Computed values

Q: What does r2SCAN on HSE06 geometries give for N at an interstitial site complexed with a substitutional C atom (N(i)–C(Si)) in Si (elemental silicon) (charge 0, spin 1/2, about C1 symmetry, nucleus: Si with 1 N at 1.79 Å and 3 Si at 2.33 to 2.45 Å, 3.05 Å from the atom with the most spin) (remark: the isotropic part lacks core polarization)?
A: The isotropic ²⁹Si hyperfine coupling a is -56.3 MHz and the axial ²⁹Si hyperfine coupling b (A∥ = a + 2b) is -1.68 MHz.